Simulation summary

When the complex formed by two interstitial carbon atoms in cubic Rh in Fm-3m (108-site supercell, C–C distance 2.88 Å, 2 shared host neighbors, each C coordinated by 6 Rh) is calculated with RPBE on rescaled r2SCAN geometries (remark: not checked against measurements), the pair binding energy (positive when binding is favorable) is -0.181 eV.

When the isolated neutral Ge–Zr diatomic system (unrestricted formalism, lowest electronic state obtained) is calculated with scalar-relativistic r2SCAN, the ⟨S²⟩ at 0.7 Å is 2.01, the ⟨S²⟩ at 0.8 Å is 2.01, the ⟨S²⟩ at 0.9 Å is 2.01, the ⟨S²⟩ at 1 Å is 2.01, the ⟨S²⟩ at 1.1 Å is 2.01 and the ⟨S²⟩ at 1.2 Å is 2.01.

When incorporated water (one molecule, as H2O or two hydroxyls) in InGaZnO4 glass cooled at 3 K ps⁻¹ is calculated with HISS (remark: a learned potential made the glass; not checked against measurements, and a related check on crystals missed), the standard deviation over sites beside voids of the energy as two hydroxyls less that as the whole molecule is 0.48 eV.

When (1,5-cyclooctadiene)dimethylplatinum adsorbed on hydroxylated α-Al2O3(0001), with 15.3 bridging OH per nm² (associative (non-dissociative) adsorption at 0.73 nm⁻²) is calculated with ωB97M-V//r2SCAN+rVV10 (remark: not checked against measurements), the ΔE_ads (negative means binding) is -0.98 eV.

We ran HSE06 ΔSCF on the mean line of the regular Al atoms inside the amorphous Al2O3 in a stack of Al2O3 on gallium-terminated (001) GaAs (remark: one small model of the interface) and found that its EB(Al 2p) vs. GaAs VBM, calibrated on one measured line is 74.70 eV.

When Si substituting for Co at the coincidence interface of Si-terminated CoSi2(111) with bcc Ta(110) (one antisite atom per 1.22 nm², matched at 5:8 surface cells, rotated by 24.7°, Ta strained by 0.5% and -1.5%) is calculated with DFT (PBEsol) (remark: the same calculation in r2SCAN missed its lab check; an idealized interface, with no sites tried inside the Ta; the conductor would break within itself first), the ΔW_sep per antisite (Rice–Wang), antisite on the CoSi2 fracture surface, negative if embrittling is -1.19 eV.

When the reaction Ru(dmpd)2* → Ru(CH3C(CH2)CHC(CH2)CH2)(dmpd)* + H* on Ru(10-15) (dmpd: 2,4-dimethylpentadienyl) is calculated with harmonic transition-state theory on r2SCAN+rVV10//rev-vdW-DF2 (remark: the same calculation in rev-vdW-DF2 missed its lab check on barriers), the log10(kf/s⁻¹) at 200 °C is 6.3, the log10(kf/s⁻¹) at 300 °C is 7.4, the log10(kf/s⁻¹) at 400 °C is 8.2, the log10 of the backward rate constant in site⁻¹ s⁻¹ at 300 °C and unit coverages is -8.2 and the log10 of the reaction probability per gas-surface collision at 300 °C is 0.0.

When the gas-phase dissociation GaMe3(OH2)⁺ → GaMe3 + H2O⁺ is calculated with ωB97M-V//ωB97X-D3(BJ) (remark: not checked against measurements), the 0 K dissociation energy is 4.94 eV.

We ran optB88-vdW//r2SCAN+rVV10 on the reaction Ru(EtCp)2 → Ru(EtCp)* + EtCp* (Ru(EtCp)2 = bis(ethylcyclopentadienyl)ruthenium) at a full inhibitor layer of 1-hexyne (bound by BuCCH → C6H9* + ½ H2; 6.1 per nm²) on bare Cu(111) slab (cell footprint 1.48 nm²) (remark: not checked against measurements; a structure isn't fully relaxed; a surface atom is drawn up, over an unknown barrier; from a constrained structure, not a true saddle; its electronic state is in doubt) and found that its ETS relative to the separated reactants is 5.08 eV, its activation energy Ea referenced to the adsorbed state is 5.65 eV and its ΔE‡ shift of the TS level by the inhibitor (inhibited − uninhibited, best site on each) is 5.31 eV.

We ran DFT (r2SCAN) on oxygen vacancy in 2:1:1 amorphous In-Ga-Zn oxide (In:Ga:Zn cation ratio) (avg. over O sites with 1 O–In, 2 O–Ga and 1 O–Zn bonds) (remark: a learned potential made the glass; not checked against measurements) and found that its ΔE vs the average O site for the +2 charge state is -0.06 eV.

When the gas-phase dissociative electron attachment e⁻ + ZnEt(nPr) → ZnEt + nPr⁻ is calculated with CCSD(T)//ωB97X-D3(BJ) (remark: not checked against measurements), the thermochemical onset at 0 K is 3.01 eV.

We ran r2SCAN-D4//ωB97X-D3(BJ) on the gas-phase NbBr5···AlI3 adduct formed prior to ligand exchange to NbBr4I and AlBrI2 (S = 0) (remark: not checked against measurements) and found that its enthalpy relative to the separated reactants at 298 K is -45.3 kJ mol⁻¹.

When a single Cl2 molecule on a free-standing nanoporous h-BN monolayer (one N and its three nearest neighbours removed, 6 pore-edge atoms substituted by O) (at the TS for diffusion through the layer) is calculated with r2SCAN+rVV10, the harmonic frequency of the adsorbate's highest mode (frozen substrate) is 560 1/cm, the wavenumber of the guest's 2nd highest vibration in the harmonic approximation (sheet immobilised) is 275 1/cm and the 3rd highest harmonic vibrational frequency of the guest (sheet fixed) is 251 1/cm.

We ran rev-vdW-DF2 on the cleavage reaction N2H4(a) → 2 NH2(a) on the NH-covered Mo(110) facet (7.1 NH per square nanometre) (1.12 nm² of surface per periodic cell) (remark: this method missed its lab check on clean surfaces' barriers; the layer has a lower arrangement that the search missed; the search may have missed a lower arrangement of the layer; any barrier to entering the layer is left out) and found that its saddle-point energy with respect to the gaseous reactant is -0.77 eV.

When a substitutional Te impurity at the P site in zinc blende InP (charge state +1, free-carrier scattering neglected, defect concentration 1 × 10²⁰ cm⁻³) is calculated with r2SCAN + T-matrix and Boltzmann transport (remark: this method missed its lab check on dopants that give free carriers; the defect's scattering is probably a little low), the relative reduction in κph (300 K) is 60 % and the 300 K thermal resistivity rise due to defects is 24 m K/kW.

We ran RPBE//rev-vdW-DF2 on the H2* + F* → HF* + H* step on the Si/Ti-terminated (0001) facet of Ti5Si3 (remark: not checked against measurements; the program warned about an electronic state; its magnetic state may differ from rev-vdW-DF2's) and found that its reaction energy E_rxn, non-interacting separate adsorbates is 0.87 eV.

We ran r2SCAN+rVV10 on a surface O atom (bonded to H and 2 Zr; 0.1 Å above the adsorbate-free surface's top heavy atom) beside reacted hexafluoroacetylacetone (enol) (split into C5HF6O2 (on Zr) and H (on O)) on clean m-ZrO2(-111) (surface concentration Γ = 0.75 nm⁻²) (remark: other products may be lower) and found that its O-H bond distance is 0.97 Å, its d_min(O–Zr) is 2.18 Å and its maximum O–Zr bond length is 2.21 Å.

When the reaction O-SiH3* + H2O → O-SiH2(OH)* + H2 (co-reactant's ligand exchange; following O-H* + SiH3(NiPr2) → O-SiH3* + HNiPr2; the grafted Si is bonded to one O of the surface) on amorphous SiO2 with 4.1 OH per nm² (1.45 nm² cell) is calculated with transition-state theory on HSE06-D3(BJ)//r2SCAN+rVV10 (remark: r2SCAN+rVV10 missed its lab check on barriers; one patch of a glass that a learned potential made), the log₁₀ of the first-order rate constant for reaction from the adsorbed state, in s⁻¹, at 300 °C is 0.4 and the log₁₀ of the first-order rate constant for reaction from the adsorbed state, in s⁻¹, at 400 °C is 1.7.

When the dissociative (e,2e) reaction of gas-phase SnOBr2 leading to atomic Br and rearranged SnOBr⁺ is calculated with PBE0-D3(BJ)//ωB97X-D3(BJ) (remark: not checked against measurements), the thermochemical onset at 0 K is 10.66 eV.

We ran r2SCAN + SOC + Boltzmann transport with a constant mean free path on orthorhombic Al4NiY in Cmcm (geometry optimized at the r²SCAN level, axis convention a < c < b) (remark: the same calculation in r2SCAN missed its lab check; so anisotropic that a polycrystal's value can lie far from the mean) and found that its ordinary low-field Hall coefficient RH for B ∥ a at 295 K (negative for electrons) is 3.74 ×10⁻¹⁰ m³/C, its normal Hall coefficient at 295 K (low field along b, negative for n-type conduction) is 1.02 ×10⁻¹⁰ m³/C, its ordinary Hall resistivity per unit field ρH/B at 295 K for weak B along c (negative for electron-like conduction) is 2.02 ×10⁻¹⁰ m³/C and its direction-averaged ordinary low-field Hall coefficient RH at 295 K (negative for electrons) is 2.26 ×10⁻¹⁰ m³/C.

We ran DFT (LDA) on (Ca, Zr)-codoped w-GaN with Ca on 8.33% and Zr on 8.33% of cation sites (film orientation (0001), +2% biaxial strain, Ga40Ca4Zr4N48 simulation cell, one quasi-random structure) (remark: not checked against measurements) and found that its static k value perpendicular to the c-axis at fixed strain is 11.45 and its c-axis static dielectric constant, strain-clamped is 13.62.

When the gas-phase reaction Ru(PhEt)(chd) → Ru(PhEt) + chd (PhEt: ethylbenzene, chd: 1,3-cyclohexadiene) is calculated with a collision-limit estimate on r2SCAN-D4//PBE0-D3(BJ) with Lindemann falloff (remark: not checked against measurements; the products need a change of spin), the log k upper limit (base 10, k in s⁻¹) at 300 °C and 100 Pa N2 is -11.8.

We ran DD-r2SCAN on a vacancy of Ge in zinc-blende SiGe in F-43m (an ordered alloy, net spin 0 μB at charge 0 and 1 μB at charge -1) (remark: the same atoms are lower as another defect; the spin is unsure; from an extrapolated curve; such barriers missed their lab check, and real ones can be far lower) and found that its classical electron trapping barrier from configuration-coordinate potential energy curves, defect charge 0 before capture is 0.30 eV.

We ran DFT (r2SCAN) on the N PKA in N4Si3 (β-Si3N4, 182-atom supercell, T = 0 K, single 20.6 eV recoil event, site not on a 3-fold axis, coordinated by 3 Si, initial velocity along [-0.17 0.03 0.14 1], 56° from the vector to a bonded atom, Si lying 1.0 Å along and 1.4 Å off the recoil line) (remark: not checked against measurements) and found that its excess potential energy ΔE_pot over the pristine lattice at the trajectory's highest-energy snapshot is 16.46 eV.